First-principles data

Compound & Case & Method & Remark & Result \\
\hline
P-O bond-breaking step in PSG wet etching by aqueous HF (cluster model PO(OH)$_2$-OPO(OH)$_2$) & associative attack at 1 molar etchant, with 3 more water molecules included explicitly & ωB97M-V/SMD//B3LYP-D4 & this method missed its lab check & activation free energy at 25 °C (largest rise from the reactants or any earlier minimum) 79.8 kJ/mol; per-bond log10 TST rate (rate in s⁻¹) for 1 M etchant at T = 25 °C -1.2; log10 of the dilute-limit bimolecular TST rate constant per bond in M⁻¹ s⁻¹ at 25 °C 2.2 \\
cleavage of the Si–O bond by aqueous NH$_2$O⁻ in the Si(OSiH$_3$)F$_2$-OSiH$_3$ cluster model of SiO$_2$ & associative attack at 1 molar etchant, with 3 more water molecules included explicitly & ωB97M-V/C-PCM//B3LYP-D4 & this method missed its lab check & activation free energy at 25 °C (largest rise from the reactants or any earlier minimum) 75.9 kJ/mol; per-bond log10 TST rate (rate in s⁻¹) for 1 M etchant at T = 25 °C -0.5 \\